First-principles data

compound	space group	method	result	observed
MgSnO	C2/m	r²SCAN+rVV10	total magnetic moment per atom 0.00 μ_B/atom	-
CaCl2	#60	hybrid DFT (HSE06)	calculated direct band gap 7.11 eV	CaCl2 (Pnnm): band gap 10.5 eV (single crystal, XPS and quantum yield)